Computed values

Crystal & System & Functional & Remark & E$_B$(C 1s) (adsorbate-free surface E$_{vac}$ = 0, calibrated to one experimental line) [eV] \\
\hline
silanol-terminated SiO$_2$ (α-cristobalite, (101) face) with 4.9 single ≡Si–OH sites per nm² & C atom (in C12H15HfO; bonded to H, 2 C and Hf; one of 8 alike) of the adsorbed product of the step O-Hf(MeCp)2(OMe)* + H2O → O-Hf(MeCp)2(OH)* + MeOH (earlier: Hf(MeCp)2Me(OMe) binds at O-H and loses Me as CH4), areal coverage of 0.61 per square nanometer & r2SCAN ΔSCF on r2SCAN+rVV10 geometries & its lab check passed, but had no case like this; the product may have lower forms & 290.22 \\